Calculated properties

* hexagonal MoTe2(0001) covered by orthorhombic GeS(100): r²SCAN+rVV10 with HSE06 band edges valence band step from MoTe2 to GeS -0.0108 eV, conduction band step from MoTe2 to GeS 0.469 eV
* I4/mmm Li2CN2(213) on P-3m1 La2O3(0001): r²SCAN+rVV10 with HSE06 band edges valence band step from La2O3 to Li2CN2 0.720 eV, conduction band step from La2O3 to Li2CN2 0.364 eV
* Pnma Cs2S(001) on I-42m Cu2ZnGeSe4(001): r²SCAN+rVV10 with HSE06 band edges valence band step from Cu2ZnGeSe4 to Cs2S -0.499 eV, conduction band step from Cu2ZnGeSe4 to Cs2S 1.92 eV
* cubic AlP(110) covered by wurtzite-derived Zn2PN3(100): r²SCAN+rVV10 with HSE06 band edges valence band step from AlP to Zn2PN3 -1.18 eV, conduction band step from AlP to Zn2PN3 0.764 eV
* cubic BeSe(110) covered by cubic BP(110): r²SCAN+rVV10 with HSE06 band edges valence band step from BeSe to BP 0.941 eV, conduction band step from BeSe to BP -0.444 eV
* hexagonal MoSe2(0001) covered by orthorhombic BaMgF4(010): r²SCAN+rVV10 with HSE06 band edges valence band step from MoSe2 to BaMgF4 -4.60 eV, conduction band step from MoSe2 to BaMgF4 3.46 eV
* orthorhombic GeAsSe(001) covered by cubic Gd2O3(110): r²SCAN+rVV10 with HSE06 band edges (remark: 4f levels left out) valence band step from GeAsSe to Gd2O3 -0.494 eV, conduction band step from GeAsSe to Gd2O3 2.62 eV
* SiO2(001) (I-42d) covered by cubic antiperovskite Ca3PN(100): r²SCAN+rVV10 with HSE06 band edges valence band step from SiO2 to Ca3PN 5.07 eV, conduction band step from SiO2 to Ca3PN -1.14 eV